Simulation summary

Si(CH3)3-NHSiH3 cluster model of SiCN at the second transition state of silicon–nitrogen bond scission by OH⁻ in aqueous medium, 3 further explicit waters, etchant at 1 mol/L, associative path; at this point: Si-N breaks and H transfer / B3LYP-D4/C-PCM / Si–N(leaving group) distance 2.130 Å / unsigned wavenumber of the imaginary mode 1086 cm^-1